First-principles data

With r²SCAN, we obtain for ScAgTe2 (R3m) a theoretical band gap of 0.56 eV.
Calculations on AlB2-type zirconium diboride with HSE12+SOC yield a theoretical band gap of 0.00 eV.
Calculations on MgZnS2 (P3m1) (+2.4% biaxial strain in the (0001) plane, other dimensions held) with HSE06 yield a theoretical band gap of 3.44 eV.
With r²SCAN, we obtain for Al₃BP₃Sb (P3m1) (2 GPa) a theoretical band gap of 0.00 eV.